rutile SnO2 [P4_2/mnm], In-In pair (In(Sn)–In(Sn)), charge -1, spin 1/2, about Cs symmetry, nucleus: Sn with 6 O at 2.01 to 2.12 Å, 2.12 Å from the atom with the most spin by DFT-HSE06 (remark: the isotropic part lacks core polarization) => principal ¹¹⁹Sn hyperfine coupling constant of smallest magnitude 131 MHz, A(¹¹⁹Sn) principal value (middle in magnitude) 138 MHz, A(¹¹⁹Sn) principal value (largest in magnitude) 154 MHz
zincite (ZnO), Cu-Sn pair (Cu(Zn)–Sn(Zn)), charge +2, spin 1/2, about C1 symmetry, nucleus: Sn with 4 O at 1.95 to 1.96 Å, part of the defect, 3.49 Å from the atom with the most spin by DFT-HSE06 (remark: rough, as it's sensitive to the k-mesh; the isotropic part lacks core polarization) => principal ¹¹⁹Sn hyperfine coupling constant of smallest magnitude 4.88 MHz, A(¹¹⁹Sn) principal value (middle in magnitude) 6.74 MHz, A(¹¹⁹Sn) principal value (largest in magnitude) 7.40 MHz